First-principles data

[DFT (PBE)] RuNiCu(110) slab (space group I4mm), thickness t = 7.3 Å: near-Fermi-level density of states (DOS, window half-width ≈ 0.2 eV) = 1.307 states/eV per atom, spin polarisation in the vicinity of the Fermi level = -2.81 %, highest spin magnetic moment among all atomic sites = 0.922 μB
[DFT (PBE)] Lu2Sc3N5 (space group Immm): bulk modulus = 197 GPa
[LAK] CoNiGeSi (space group Pmm2), Cu_Ni center, 12.5% Cu doping (remark: doubtful: the average over energy may be far from the value at the Fermi level itself, and can even change the other way): near-Fermi-level density of states (DOS, window half-width ≈ 0.4 eV) = 0.582 states/eV per atom
[r²SCAN+rVV10] BeZrB (space group P-6m2), Ti_Zr center, 1 of 8 replaced: near-Fermi-level density of states (DOS, window half-width ≈ 0.4 eV) = 0.388 states/eV per atom
[DFT (PBEsol)] ordered Sn0.25Si0.25Ge0.5 (space group Cm), Ge_Si[0] center (site 3 of 3), supercell of 36 atoms: calculated HOMO-LUMO energy gap ΔE_HL = 0.000 eV
[vdW-DF-C09] CdZn5S5Se (space group P3m1), v_Zn[0] center (site 1 of 5), 36-atom supercell, elemental reference states (remark: doubtful: it includes the strain energy of another functional's geometry): E_f = 4.03 eV
[r2SCAN meta-GGA] WC-type NbN, Ta_Nb center, 1 of 18 replaced: a = 2.952 Å, c lattice constant = 2.877 Å, average distance from the dopant site to its 6 nearest neighbors = 2.216 Å, relative change in volume per atom = -0.032 %
[DFT (PBEsol)] ordered Ga0.2Al0.8As(100) slab (space group I-4), thickness t = 4.5 Å: valence band maximum below the vacuum level = 4.66 eV
[r²SCAN+rVV10] C14 TaCo2 (space group P63/mmc), (10-10) surface, 4.1 Å film (remark: doubtful): vacuum work function = 4.23 eV
[DFT (PBEsol)] Si2C3, (001) film, about 8 Å thick, with Ge for the outermost Si: vacuum work function = 4.78 eV
[DFT (PBEsol)] Ga3P2As (space group P3m1): average volume per atom = 20.9 Å³ per atom
[DFT-LDA] Ge4H, two-dimensional crystal, bromine replacing the outermost hydrogen (remark: doubtful): vacuum work function = 5.58 eV
[DFT (PBEsol)] SbRhS4, two-dimensional crystal: E_vac − E_CBM = 5.51 eV
[DFT (PBEsol)] CrB-type CaSi (space group Cmcm): near-Fermi-level density of states (DOS, window half-width ≈ 0.2 eV) = 0.464 states/eV per atom, mean Fermi speed = 3.732 10⁵ m/s
[DFT (PBE)] NaLuO2(001) slab (space group I41/amd), thickness t = 7.5 Å: valence band maximum below the vacuum level = 4.37 eV
[DFT (PBEsol)] BaCoFeAs2 (space group I-4m2), (100) surface, 5.8 Å film (remark: doubtful): γ_surf = 1.40 J/m²